{"compound": "Fe2 Ge1(101) slab", "space_group": "Pbcm, No. 57", "method": "r2SCAN+rVV10", "remark": "perhaps lowered by a distortion", "surface energy γ [J/m^2]": 1.52}
{"compound": "ordered W₄.₇₅Mo₀.₂₅Si", "space_group": "Pmmm, No. 47", "method": "r2SCAN", "volume per atom [Å^3/atom]": 15.3}
{"compound": "PtSnO3(CO3)", "space_group": "P1", "method": "r2SCAN+rVV10", "magnetic moment per atom [μB per atom]": 0.00}
{"compound": "Zr2AgB3", "space_group": "P-3m1", "method": "r2SCAN", "density [g/cc]": 7.03, "ΔE vs. competing phases [meV atom⁻¹]": 42, "crystal binding energy relative to isolated atoms [eV per atom]": 6.25, "N(E_F) [per eV per atom]": 0.34}